Formula; Space group; System; Method; Remark; Result
Hg7Se6Te; R3m; at 2 GPa; Stillinger-Weber (force field); without LO-TO splitting; top optical phonon 222 cm-1
LiNbO3-type ZnGeO3; R3c; -2% uniaxial strain along [11-20]; r2SCAN; -; mean transverse strain 0.627 %